With scalar-relativistic r²SCAN, we obtain for an isolated neutral Tc–Ba atom pair (lowest electronic state found, spin-unrestricted) a difference between the numbers of majority- and minority-spin electrons at 1.4 Å of 1, a difference between the numbers of majority- and minority-spin electrons at 1.5 Å of 1, a difference between the numbers of majority- and minority-spin electrons at 1.6 Å of 1, a difference between the numbers of majority- and minority-spin electrons at 1.8 Å of 1, a difference between the numbers of majority- and minority-spin electrons at 2 Å of 1 and a difference between the numbers of majority- and minority-spin electrons at 2.2 Å of 3.
Calculations on wurtzite GaN with In on 16.7% of the cation sites (stress-free, one quasi-random Ga40In8N48 cell) with r²SCAN (remark: the same calculation in r2SCAN+rVV10 missed its lab check) yield a basal-plane high-frequency permittivity ε<sub>∞</sub>,11, 3 ∥ c of 5.72 and a high-frequency relative permittivity ε<sub>∞</sub> along c of 5.90.
With r²SCAN+rVV10, we obtain for an La_Hf + V_O complex at the (010)-plane 180° domain wall in Pca2₁ orthorhombic HfO<sub>2</sub> (with the tetragonal pattern reversed and the polar layers in register, which is locally Pbca, charge +1, defect at (0, 0, 0) and (-0.25, -0.25, -0.25) of the non-polar parent's cell, 3-fold O site, one defect per 53 Å² of wall, wall moving with oxygen crossing the cation plane) (remark: not checked against measurements; the defect changes its form as the wall passes; a layer can be half reversed, so the wall's places are only nominal; uncorrected for its images' field, which can attract the wall) a barrier to the wall stepping through the defect in the more favourable direction of 0.695 eV, a harder-direction activation barrier for a domain-wall step across the defect of 1.878 eV, a highest overall energy barrier for domain-wall motion past the defect in the easier direction of 0.942 eV and an overall energy barrier for the domain wall to pass the defect, harder direction of 2.108 eV.
Calculations on a substitutional C impurity at the O site (CO) in monoclinic zirconia (P2<sub>1</sub>/c) (on the 4e site with 3 Zr + 1 O neighbours at a mean 2.21 Å) with DD-RSH-CAM (remark: this charge state isn't settled) yield a d<sub>NN</sub>(C–Zr) at q = -1 of 2.10 Å, an off-center distance of the C dopant, charge state -1 of 0.24 Å, a d<sub>NN</sub>(C–Zr) at q = -2 of 2.01 Å and an off-center distance of the C dopant, charge state -2 of 0.19 Å.
With transition-state theory with Eckart tunneling on PBE0-D3(BJ)//ωB97X-D3(BJ), we obtain for gas-phase silyl group transfer between MoI<sub>4</sub> and SiH<sub>4</sub> producing Mo(SiH<sub>3</sub>)I<sub>3</sub> and HI (remark: not checked against measurements) a log10(k<sub>∞</sub>/cm³ molecule⁻¹ s⁻¹) at 100 °C of -28.3, a log10(k<sub>∞</sub>/cm³ molecule⁻¹ s⁻¹) at 200 °C of -24.8, a log10(k<sub>∞</sub>/cm³ molecule⁻¹ s⁻¹) at 300 °C of -22.4 and a log10(k<sub>∞</sub>/cm³ molecule⁻¹ s⁻¹) at 400 °C of -20.8.
Calculations on gaseous MoO2(NMe2)⁻ (singlet, anion of: (dimethylamido)dioxomolybdenum) with ωB97X-D3(BJ) yield a Hirshfeld charge q(Mo) of 0.35 e, a Hirshfeld charge on each O atom of -0.53 e and a NMe₂ fragment Hirshfeld charge of -0.29 e.
Calculations on a substitutional Si impurity at the Ti site (SiTi) in titanium carbide (TiC) (Fm-3m) with optB86b-vdW on r²SCAN geometries (remark: not checked against measurements) yield a Si impurity formation energy, referenced to bulk Si and bulk Ti of 4.32 eV.
With binary-encounter-Bethe (BEB) theory on Hartree-Fock orbitals with an ωB97M-V threshold, we obtain for gaseous IF5 (name: iodine pentafluoride) (remark: not checked against measurements) a total electron-impact ionization cross section at 15 eV of 0.0877 Å², a total electron-impact ionization cross section at 20 eV of 0.505 Å², a total electron-impact ionization cross section at 30 eV of 2.78 Å², a total electron-impact ionization cross section at 50 eV of 5.65 Å², a total electron-impact ionization cross section at 70 eV of 7.00 Å² and a total electron-impact ionization cross section at 100 eV of 7.71 Å².
Calculations on an In atom (neighbours O at 2.07, 2.10, 2.11, 2.21 and 2.41 Å; nearest metal Zn at 3.01 Å; 2.28 Å from the defect) at an O vacancy (charge +1; the missing O was bonded to 4 In; nearest metals In at 1.9 Å, In at 2.2 Å, In at 2.3 Å, In at 2.4 Å and Ga at 3.4 Å) in amorphous phase of In-Ga-Zn-O with 3:1:2 cation stoichiometry with HSE06 on r²SCAN geometries (remark: not checked against measurements; a learned potential made the glass; it may ionize in a larger cell; this method's Ga and In couplings were 30 to 70% too small in two measured radicals; the isotropic part lacks core polarization) yield a ¹¹⁵In hyperfine tensor average (A<sub>xx</sub> + A<sub>yy</sub> + A<sub>zz</sub>)/3 of 122 MHz, a smallest-magnitude principal value of the ¹¹⁵In hyperfine tensor of 116 MHz, a ¹¹⁵In A-tensor principal value (middle by absolute value) of 117 MHz and a largest-magnitude principal value of the ¹¹⁵In hyperfine tensor of 134 MHz.
With LC-ωPBE, we obtain for a threefold-coordinated Ga with a dangling bond, bonded to two As and one O, near the interface of Al<sub>2</sub>O<sub>3</sub> on the cation-terminated In<sub>0.5</sub>Ga<sub>0.5</sub>As(001) surface (0.5 Å into the In0.5Ga0.5As from interface 2, the lower cation-terminated (001) face of In0.5Ga0.5As against Al2O3, total charge 0, reaction: Ga• + HCl → Ga-Cl + H) (remark: one path at one site in one model; the dangling bond's spin starts on another atom; the released atom ends up bonded, not free; not checked against measurements) an initial-state energy relative to the isolated neutral dangling bond and gas-phase HCl of 0.05 eV, an energy at the top of the minimum-energy path relative to the unreacted neutral dangling bond and isolated HCl of 0.22 eV and a reaction energy from isolated reactants to isolated products of 0.26 eV.
Calculations on the process SiClBrI<sub>2</sub>(g) + e⁻ → SiClBrI(g) + I⁺(g) + 2e⁻ with B2GP-PLYP-D3(BJ)//ωB97X-D3(BJ) (remark: not checked against measurements) yield a thermodynamic energy threshold E<sub>thr</sub> at 0 K of 13.20 eV.
With HSE, we obtain for B on Si's site next to N on O's site in α-quartz SiO2 (P3221) (charge 0, spin 1, about C1 symmetry, nucleus: O with 1 B at 1.42 Å and 1 Si at 1.60 Å, 2.43 Å from the atom with the most spin) (remark: the ground state is unsure; HSE06, which gave the structure, may spread the hole too far) an isotropic ¹⁷O HFCC of -5.12 MHz, a uniaxial hyperfine constant b of the oxygen-17 nucleus (A∥ = a + 2b) of -2.79 MHz, a quadrupolar coupling constant χ of oxygen-17 of -6.16 MHz, an EFG asymmetry parameter η of 0.12, an atomic spin population (Voronoi partitioning) of 0.031 electrons and an atomic s spin population ρ<sub>s</sub> (PAW sphere) of 0.002 electrons.
With transition-state theory on r²SCAN+rVV10 with PBEsol's prefactor, we obtain for a single Ru adatom at a B step (with a triangular microfacet), with Ti in every third site of its edge, of Ru(0001) (remark: this method missed its lab check on barriers; the adatom is metastable, as it's lower once it enters or rearranges the surface; the program warned about an electronic state; functionals disagree on its spin; the slab's magnetism may be an artefact; the added element's arrangement is assumed) a single-path hop rate of a step-attached adatom along the step foot at 25 °C of 20 s⁻¹, a single-path hop rate of a step-attached adatom along the step foot at 100 °C of 3100 s⁻¹, a single-path hop rate of a step-attached adatom along the step foot at 250 °C of 950000 s⁻¹ and a single-path hop rate of a step-attached adatom along the step foot at 400 °C of 2.3e+07 s⁻¹.
Calculations on gaseous Ni(EtCp)2 (name: bis(ethylcyclopentadienyl)nickel) with B2GP-PLYP-D3(BJ)//ωB97X-D3(BJ) (remark: not checked against measurements) yield a vertical electron affinity (VEA) of 0.61 eV, an AEA (anion rearranges) of 1.21 eV and an anion VDE (rearranged anion structure) of 2.29 eV.
With rev-vdW-DF2, we obtain for stepped Mo(321) with one Mo atom at a depth of 2.3 Å replaced by Zn a Zn height above the topmost atoms of the clean surface of -2.37 Å, a Zn off-centering distance of 0.05 Å, a Zn–Mo NN distance of 2.72 Å, a Bader charge on Zn of -0.06 e and a largest shift in a host atom's position of 0.21 Å.
With r²SCAN+rVV10, we obtain for the etch reaction NiCl2(s) + 2 PF3(g) → NiCl2(PF3)2(g) of bulk solid phase of NiCl<sub>2</sub> (R-3m) an overall ΔE per removed atom of 0.64 eV.